Compound	Space group	Case	Method	Lowest optical-branch frequency at the BZ center (negative for an imaginary mode) [1/cm]
La-Ga compound LaGa2	P6/mmm	on the lattice of LaCu2	MACE-MPA-0 (machine-learned potential)	60.40
L12 AgCu3	Pm-3m	-	AM05	151.0
ordered Sn0.125Ge0.125Si0.75	P-42m	at 1.5 GPa	DFT-PBE	76.52
GeBi2Te4	-	2D form, +0.8% biaxial strain in its plane	DFT-PBEsol	31.21
hexagonal ReB2	-	-1% uniaxial strain along [1-100]	PET-OMat-S (machine-learned potential)	150.3
Ge3Si5	Pmm2	+1.5% biaxial strain in the (001) plane	GFN1-xTB (tight binding)	82.42
titanium gallium antimonide (Ti6GaSb)	P-6m2	-	PET-OMat-S (machine-learned potential)	61.32
YAl3	Fm-3m	-	DFT-PBEsol	154.8